DFT results

Compound; Space group; Functional; L*; Color coordinate a*; Color parameter b*; Chroma C*
HfTiB₃; Cmcm; r2SCAN; 77; 0.00; 1; 1
La2Ni4CuP3; P-4m2; r2SCAN; 73; 2; 1; 2
FePtAl₂; P4/mmm; r2SCAN; 75; -5; 5; 7
Au₃TiTe₄; P4̄3m; r2SCAN+rVV10; 68; 6; 15; 17
ordered W₀.₅Mo₀.₅Mn₂; F4̄3m; r2SCAN; 81; 0.00; 1; 1
La2PdCu3Zn4; P-4m2; r2SCAN; 85; 0.00; 10; 10
MgZr₅Ir₆; Immm; r2SCAN; 77; 2; 6; 6
VNiIrGa; I4̄m2; r2SCAN; 79; -2; -2; 3
ZrTaMoIr; F4̄3m; r2SCAN; 80; 1; -6; 6
Ni₃ZnB₂; C2/m; r2SCAN; 77; -1; 5; 5
Ba₂AlSn₂; Ibam; r2SCAN; 69; 0.00; 0.00; 0.00
Sr₂Pd₃ZnGe₄; P4̄m2; r2SCAN; 81; 1; 13; 13
SrCaCuGe₃; Fmmm; r2SCAN; 73; -1; -2; 3
Sr2RhCu3; Fmmm; r2SCAN; 74; 3; -4; 5
Ba2Pd; Pnma; r2SCAN; 68; 0.00; -3; 3
SrIrGa3; Cmcm; r2SCAN; 81; 0.00; 7; 7
Sr₃Al₂ZrO₉; P3̄m1; r2SCAN; 21; -4; -11; 12
La₄Bi₂SbSe; P2/m; r2SCAN+rVV10; 66; -1; -2; 2
VMnRuPt; Pmmm; r2SCAN; 82; 0.00; -4; 4
AuSb2Se; Pmmm; r2SCAN; 88; -2; -2; 3
Bi; I4/mmm; r2SCAN+rVV10; 92; 0.00; 2; 2
TiRh₄Al₃; P4/mmm; r2SCAN; 72; -2; -2; 3
ScZrPd2; Fm-3m; r2SCAN; 77; 4; 35; 35
Zr₄AuAlN₂; P6̄m2; r2SCAN; 77; 0.00; 1; 1